Formula & Symmetry & Method & Remark & ΔE_mix vs. C2/c Na4B2O5 and C2/c Li4B2O5 [meV/atom] \\
\hline
triclinic Na2Li2B2O5 & P1, triclinic & r²SCAN & doubtful: it includes the strain energy of another functional's geometry & 11.25 \\